Computed values

We ran TM on Ge₂Si (space group Cm) and found that its computed electronic band gap is 0.50 eV.